Simulation summary

r2SCAN+rVV10 gives a surface Ni atom (bonded to 5 Si, and to F of the adsorbate; 0.3 Å above the adsorbate-free surface's top heavy atom) beside intact adsorbed TaF5 on clean NiSi(010) surface (indexed in Pnma with b as the shortest axis) (adsorbate coverage of 0.89 per nm²) (remark: the thin slab distorts; the surface is metastable, as it has a lower form; partly dissociated, with a bond stretched by over 18%; at best metastable, as a reacted form is lower) a min. Ni-Si bond distance of 2.23 Å, a largest bond length d(Ni–Si) of 2.58 Å and a Ni(surface)-F(adsorbate) bond distance of 2.21 Å.